First-principles data

When the gas-phase ion-pair formation e⁻ + SiH2(nBu) → SiH2⁻ + nBu⁺ (rearranged) + e⁻ is calculated with ωB97M-V//ωB97X-D3(BJ) (remark: not checked against measurements), the thermochemical threshold at 0 K is 8.47 eV.
We ran HSE06 ΔSCF on r²SCAN geometries on Zn on the Ga site neighboring substitutional Sn on the Ga site (ZnGa–SnGa) in IGZO (InGaZnO4) (P2/m, #10) (Ga and Zn ordered in rows, charge 0, atom: O with 3 Zn at 1.99 to 2.05 Å and 1 Sn at 2.07 Å, 2.0 Å from the defect) (remark: such values missed their lab check) and found that its O 1s core-level shift relative to the same site in the perfect crystal is 0.15 eV and its O 1s BE shift referenced to the mean over O sites in the pristine host is 0.21 eV.
When a suspended (100)-oriented film, 0.72 nm in thickness, of nickel monoaluminide (NiAl) (Pm-3m, #221) (5 atomic layers, both faces Al-terminated, with 6.1 F atoms/nm² adsorbed in an ordered layer on the top face, 300 K, current along [011]) is calculated with PBEsol on rescaled r²SCAN geometries (remark: not checked against measurements), the ballistic conductance per unit width at E − E_F = -0.2 eV is 9.13 G₀/nm, the ballistic conductance per unit width at E − E_F = -0.1 eV is 8.15 G₀/nm, the ballistic conductance per unit width at E − E_F = +0.1 eV is 9.22 G₀/nm and the ballistic conductance per unit width at E − E_F = +0.2 eV is 9.44 G₀/nm.
We ran B2GP-PLYP-D3(BJ)//ωB97X-D3(BJ) on gaseous GaMe2(SiMe3) (name: dimethyl(trimethylsilyl)gallium) (remark: not checked against measurements) and found that its first vertical ionization energy is 8.22 eV, its adiabatic ionization energy (AIE) is 7.38 eV, its EA_ad is 0.16 eV and its E(neutral) − E(anion) at the anion's equilibrium geometry is 0.83 eV.